Q: What does r²SCAN+U give for Ba3CuFe2O9 [C2/m]?
A: The ρ × λ (worst axis) is 76.9 ×10⁻¹⁶ Ω m² and the current spin polarisation P is 53 %.

Q: What does r2SCAN give for Li₆AuCd₅ [No. 71]?
A: The ρ × λ (worst axis) is 11.9 ×10⁻¹⁶ Ω m².